Computed values

monoclinic BiSbGeO₅ [Cm]
functional: PBEsol
static k value: 36

rhombohedral ScCa₂BiO₆ [R3]
functional: r2SCAN+D3(BJ)-ATM
static k value: 16

orthorhombic Al₄NP₂As [Pmm2], -0.5% uniaxial deformation along [001]
functional: r²SCAN
remark: doubtful
static k value: 11

monoclinic K₂Li₄LaAcAs₄ [C2/m], +0.5% (001) biaxial strain
functional: r²SCAN
static k value: 18

Sr4TeSe3 [R-3m]
functional: PBEsol
static k value: 12

scheelite CaWO₄, +1% uniaxial deformation along [001]
functional: PBEsol
static k value: 11
observed: unstrained CaWO4 (I41/a): static permittivity 10 (ceramic, microwave frequency, sintered 1150 C)

rhombohedral Y₃ScO₆ [R3̄], uniaxial strain ∥ [112̄0]: +2%, transverse dimensions constant
functional: PBEsol
static k value: 15

Mg2C [Fm-3m]
functional: LDA
static k value: 16

tetragonal Ga₂CS [P4̄m2]
functional: PBEsol
static k value: 13

monoclinic Rb₂KNaPt₂C₄ [Cm]
functional: r²SCAN
remark: doubtful
static k value: 13

trigonal RbKSeS [P3m1]
functional: PBEsol
static k value: 6

tetragonal ZnBeSe₂ [I4̄2d]
functional: PBEsol
static k value: 9

Na2Li2ZrO4 [C2/m]
functional: PBEsol
static k value: 11

trigonal MgCa₂F₆ [P3̄1m], +3% uniaxial deformation along [0001]
functional: r²SCAN
static k value: 6

monoclinic Zr₃GeO₈ [C2/m]
functional: PBEsol
static k value: 72

triclinic AlPOTeSe₂ [P1]
functional: PBEsol
static k value: 10